## SnGe3 (space group P3m1), (11-20) surface, 4.2 Å film, hydrogen-capped
PBEsol results
nucleus-to-nucleus film thickness excluding hydrogen atoms: 2.153 angstrom
minimum pair distance r_min (H atoms omitted): 2.430 angstrom

## AlGa₁₀P₁₂Sb (space group P1)
GFN1-xTB (tight binding) results
G_H: 24.18 GPa
VRH-averaged elastic modulus E: 64.29 GPa
frequency of the highest optical mode at Γ in the computed cell: 397.6 cm-1
excess enthalpy over a mechanical mixture of Cm Ga₅AlP₆ and Cm Ga₅SbP₆: 5.753 meV/atom
ν_VRH: 0.330
speed of sound (longitudinal, polycrystalline): 5.063 km s⁻¹

## C₂GeSi (space group P-4m2)
HSE06@PBE results
theoretical band-gap energy: 2.31 eV

## Ca₃O₁₂SrW₂Zn₂ (space group P1)
LDA results
directional harmonic mean hole mass ⟨1/m_h*⟩⁻¹: 0.805 m0
excess enthalpy over a mechanical mixture of P21/c Sr₂ZnWO₆ and P21/c Ca₂ZnWO₆: 8.606 meV/atom